compound, space group, case, functional, remark, result
TiNbSi4, "Pmma, no. 51", "(100) surface, t_film = 5.4 Å", GGA-PBEsol, -, mean distance to the nearest neighbour 2.478 Å; distance between the film's outermost nuclei 3.864 Å; shortest distance between two atoms 2.354 Å
gamma-Nb4N3, "I4/mmm, no. 139", "(100) surface, t_film = 8.7 Å", GGA-PBEsol, -, mean distance to the nearest neighbour 2.118 Å; distance between the film's outermost nuclei 6.966 Å; shortest distance between two atoms 2.058 Å
LuSc2N3, P-3m1, "(10-10) surface, 5.6 Å film", GGA-PBEsol, -, mean distance to the nearest neighbour 2.012 Å; distance between the film's outermost nuclei 4.153 Å; shortest distance between two atoms 1.972 Å
LaRhO3, Pnma, "(100) surface, 11.4 Å film", LDA, -, mean distance to the nearest neighbour 2.065 Å; distance between the film's outermost nuclei 10.51 Å; shortest distance between two atoms 1.951 Å
Ta2AsP, "Imm2, no. 44", "(010) surface, t_film = 3.4 Å", GGA-PBE, -, mean distance to the nearest neighbour 2.463 Å; distance between the film's outermost nuclei 4.809 Å; shortest distance between two atoms 2.425 Å
VSnO4, "Cmmm, no. 65", "(100) surface, t_film = 13.0 Å", GGA-PBEsol, -, mean distance to the nearest neighbour 1.902 Å; distance between the film's outermost nuclei 12.85 Å; shortest distance between two atoms 1.746 Å
InAlNSb, "R3m, no. 160", "(11-20) surface, t_film = 7.9 Å", GGA-PBE, -, mean distance to the nearest neighbour 2.127 Å; distance between the film's outermost nuclei 7.350 Å; shortest distance between two atoms 1.811 Å
NbMo2, "Fmmm, no. 69", "(100) surface, t_film = 4.8 Å", GGA-PBEsol, -, mean distance to the nearest neighbour 2.516 Å; distance between the film's outermost nuclei 3.010 Å; shortest distance between two atoms 2.466 Å
Mg2Si, Fm-3m, "(111) surface, 18.3 Å film", GGA-PBEsol, -, mean distance to the nearest neighbour 2.715 Å; distance between the film's outermost nuclei 16.06 Å; shortest distance between two atoms 2.668 Å
MnFeNi2, "Pmmm, no. 47", "(110) surface, t_film = 8.3 Å", GGA-PBE, -, mean distance to the nearest neighbour 2.422 Å; distance between the film's outermost nuclei 6.639 Å; shortest distance between two atoms 2.392 Å
rock-salt LuBi, Fm-3m, "(001) surface, 18.4 Å film", r²SCAN, -, mean distance to the nearest neighbour 3.070 Å; distance between the film's outermost nuclei 15.86 Å; shortest distance between two atoms 3.000 Å
MnP-type nickel germanide, -, "(010) surface, t_film = 5.1 Å", LDA, -, mean distance to the nearest neighbour 2.283 Å; distance between the film's outermost nuclei 3.296 Å; shortest distance between two atoms 2.280 Å
PbTiCl6, "R3, no. 146", "freestanding sheet, 1-layer slab", PBE+D3(BJ), -, mean distance to the nearest neighbour 2.420 Å; height between the outermost atoms 2.773 Å; lattice constant a 6.764 Å
pyrite-type palladium diantimonide, -, "(111) surface, t_film = 7.5 Å", GGA-PBEsol, -, mean distance to the nearest neighbour 2.710 Å; distance between the film's outermost nuclei 6.925 Å; shortest distance between two atoms 2.665 Å
B2 NiAl, Pm-3m, "(110) surface, 12.1 Å film", GGA-PBEsol, -, mean distance to the nearest neighbour 2.448 Å; distance between the film's outermost nuclei 10.29 Å; shortest distance between two atoms 2.390 Å
cobalt monoboride, "Pnma, no. 62", "(001) surface, t_film = 3.9 Å", GGA-PBEsol, -, mean distance to the nearest neighbour 1.857 Å; distance between the film's outermost nuclei 2.654 Å; shortest distance between two atoms 1.739 Å
LuNi4P2, "P42/mnm, no. 136", "(001) surface, t_film = 7.1 Å", GGA-PBEsol, -, mean distance to the nearest neighbour 2.284 Å; distance between the film's outermost nuclei 5.434 Å; shortest distance between two atoms 2.180 Å
Ge5SSe2Te2, Cm, "(010) surface, 6.0 Å film", GGA-PBEsol, doubtful: the cell's symmetry or starting geometry may have kept it from a lower structure, mean distance to the nearest neighbour 2.515 Å; distance between the film's outermost nuclei 4.069 Å; shortest distance between two atoms 2.230 Å
CsKS, "F-43m, no. 216", "(110) surface, t_film = 13.7 Å", GGA-PBEsol, -, mean distance to the nearest neighbour 3.243 Å; distance between the film's outermost nuclei 11.54 Å; shortest distance between two atoms 3.097 Å
face-centered cubic cobalt, -, "(111) surface, t_film = 4.1 Å", GGA-PBE, -, mean distance to the nearest neighbour 2.392 Å; distance between the film's outermost nuclei 1.912 Å; shortest distance between two atoms 2.392 Å
In2GaN2As, "P3m1, no. 156", "(11-20) surface, t_film = 7.2 Å", GGA-PBEsol, -, mean distance to the nearest neighbour 2.095 Å; distance between the film's outermost nuclei 7.078 Å; shortest distance between two atoms 1.863 Å
CdZnS2, "P3m1, no. 156", "(11-20) surface, t_film = 7.9 Å", GGA-PBEsol, -, mean distance to the nearest neighbour 2.346 Å; distance between the film's outermost nuclei 6.715 Å; shortest distance between two atoms 2.237 Å
α-zirconium monosilicide, "Pnma, no. 62", "(100) surface, t_film = 10.5 Å", GGA-PBE, -, mean distance to the nearest neighbour 2.581 Å; distance between the film's outermost nuclei 8.908 Å; shortest distance between two atoms 2.446 Å
vacancy-ordered double perovskite cesium hexachloromolybdate(IV), -, "(111) surface, t_film = 18.4 Å", GGA-PBE, -, mean distance to the nearest neighbour 2.691 Å; distance between the film's outermost nuclei 15.03 Å; shortest distance between two atoms 2.392 Å
MnPdTe2, P-3m1, "(10-10) surface, 14.3 Å film", GGA-PBEsol, -, mean distance to the nearest neighbour 2.743 Å; distance between the film's outermost nuclei 13.10 Å; shortest distance between two atoms 2.716 Å
CsTlClI, "P4mm, no. 99", "(110) surface, t_film = 7.0 Å", GGA-PBE, -, mean distance to the nearest neighbour 3.146 Å; distance between the film's outermost nuclei 3.543 Å; shortest distance between two atoms 2.918 Å
Si2CGe, "R3m, no. 160", "(11-20) surface, t_film = 5.0 Å", GGA-PBEsol, -, mean distance to the nearest neighbour 1.998 Å; distance between the film's outermost nuclei 4.698 Å; shortest distance between two atoms 1.807 Å
Ti2Ag, "I4/mmm, no. 139", "(001) surface, t_film = 12.1 Å", GGA-PBE, -, mean distance to the nearest neighbour 2.857 Å; distance between the film's outermost nuclei 10.02 Å; shortest distance between two atoms 2.792 Å
HfZrN2, "C2/m, no. 12", "(010) surface, t_film = 4.8 Å", GGA-PBE, -, mean distance to the nearest neighbour 2.214 Å; distance between the film's outermost nuclei 3.092 Å; shortest distance between two atoms 2.191 Å
AgCuAl2, Cm, "(010) surface, 5.9 Å film", GGA-PBE, -, mean distance to the nearest neighbour 2.583 Å; distance between the film's outermost nuclei 4.534 Å; shortest distance between two atoms 2.499 Å
hafnium disilicide, "Fddd, no. 70", "(100) surface, t_film = 3.8 Å", GGA-PBEsol, -, mean distance to the nearest neighbour 2.515 Å; distance between the film's outermost nuclei 2.354 Å; shortest distance between two atoms 2.463 Å
chalcopyrite cadmium germanium arsenide, -, "(110) surface, t_film = 4.2 Å", r²SCAN, -, mean distance to the nearest neighbour 2.415 Å; distance between the film's outermost nuclei 3.245 Å; shortest distance between two atoms 2.345 Å